{"formula": "the gas-phase dissociative ionization e⁻ + PdO2 → PdO + O⁺ + 2 e⁻", "xc": "PBE0-D3(BJ)//ωB97X-D3(BJ)", "remark": "not checked against measurements; a ground state's spin is unsure", "0 K thermochemical threshold energy [eV]": 16.45}
{"formula": "gas-phase ion-pair formation e⁻ + AlH2(OSiMe3) → AlH(OSiMe3)⁺ (rearranged) + H⁻ + e⁻", "xc": "r2SCAN-D4//ωB97X-D3(BJ)", "remark": "not checked against measurements", "0 K thermochemical threshold energy [eV]": 9.21}